DFT results

| formula | symmetry | system | functional | theoretical band gap [eV] |
|---|---|---|---|---|
| CuGa2PSe2 | I-4m2 | - | r2SCAN meta-GGA | 0.56 |
| Ca2LiNS | P4/mmm | - | HSE06 hybrid DFT | 2.10 |
| Hf2NSc | Cmmm | on the lattice of ScTi2N | DFT-LDA | 0.00 |
| O6Se2Sn | P2_1/c | -2.4% biaxial strain in the (100) plane | HSE06 hybrid DFT | 5.03 |
| InGa3PBi3 | Pmm2 | - | AM05 | 0.00 |
| AgCuTlInTe4 | I-4 | - | SCAN | 0.00 |
| Cu6GeLi | P-6m2 | on the lattice of PdCu6Ge | HSE06 hybrid DFT | 0.00 |
| NTaV2 | C2/m | - | vdW-DF3-opt1 | 0.00 |